The 24 Zn atoms in a-InGaZnO₄ (cooling rate 3 K/ps) (quenched sample no. 4, free of defects) was studied in LAK on r2SCAN geometries (remark: such values missed their lab check; a learned potential made the glass), where its mean absolute ⁶⁷Zn quadrupolar coupling constant C_Q over all sites equals 22.5 MHz and its mean zinc-67 quadrupolar coupling magnitude C_Q for the 22 atoms with 4 oxygen nearest neighbours equals 23.0 MHz.